Computed values

compound, symmetry, functional, result
tetragonal NiRhZnGe, "I-4m2, tetragonal", r2SCAN, Vzz at the Ni nucleus 2.05 ×10²¹ V/m²; Ni quadrupolar asymmetry parameter ηQ 0.00; Ni quadrupolar coupling magnitude 8.02 MHz; highest ν_NQR(Ni) 4.01 MHz; Vzz at the Rh nucleus 3.63 ×10²¹ V/m²; Rh quadrupolar asymmetry parameter ηQ 0.00
orthorhombic TlSr2ScO5, "Ima2, orthorhombic", r2SCAN, Vzz at the Sc nucleus 6.34 ×10²¹ V/m²; Sc quadrupolar asymmetry parameter ηQ 0.21; Sc quadrupolar coupling magnitude 33.7 MHz; highest ν_NQR(Sc) 7.19 MHz
tetragonal ordered Ga0.5Al0.5Bi, "I-42d, tetragonal", r2SCAN+rVV10, Vzz at the Ga nucleus 0.04 ×10²¹ V/m²; Ga quadrupolar asymmetry parameter ηQ 0.00; Ga quadrupolar coupling magnitude 0.174 MHz; highest ν_NQR(Ga) 0.087 MHz; Vzz at the Al nucleus -0.01 ×10²¹ V/m²; Vzz at the Bi nucleus -12.5 ×10²¹ V/m²
tetragonal SrMgCuGe2, "I-4m2, tetragonal", r2SCAN, Vzz at the Ge nucleus -7.98 ×10²¹ V/m²; Ge quadrupolar asymmetry parameter ηQ 0.74; Ge quadrupolar coupling magnitude 37.8 MHz; highest ν_NQR(Ge) 6.01 MHz
Hf3Zr3FeAl2, P-62m, r2SCAN, Vzz at the Hf nucleus 3.55 ×10²¹ V/m²; Hf quadrupolar asymmetry parameter ηQ 0.91; Hf quadrupolar coupling magnitude 289 MHz; highest ν_NQR(Hf) 56.5 MHz; Vzz at the Zr nucleus -8.78 ×10²¹ V/m²; Zr quadrupolar asymmetry parameter ηQ 0.36
hexagonal Cs3Cr2Br9, "P63/mmc, hexagonal", r2SCAN+U+rVV10, Vzz at the Cr nucleus -0.133 ×10²¹ V/m²; Cr quadrupolar asymmetry parameter ηQ 0.10; Cr quadrupolar coupling magnitude 0.483 MHz; highest ν_NQR(Cr) 0.242 MHz
orthorhombic Ti2MnRh3, "Cmmm, orthorhombic", r2SCAN, Vzz at the Ti nucleus -0.97 ×10²¹ V/m²; Ti quadrupolar asymmetry parameter ηQ 0.84; Ti quadrupolar coupling magnitude 5.79 MHz; highest ν_NQR(Ti) 1.15 MHz; Vzz at the Mn nucleus 0.83 ×10²¹ V/m²; Mn quadrupolar asymmetry parameter ηQ 0.04
orthorhombic VRh2Cu, "Pmmn, orthorhombic", r2SCAN, Vzz at the Cu nucleus 0.48 ×10²¹ V/m²; Cu quadrupolar asymmetry parameter ηQ 0.65; Cu quadrupolar coupling magnitude 2.53 MHz; highest ν_NQR(Cu) 1.35 MHz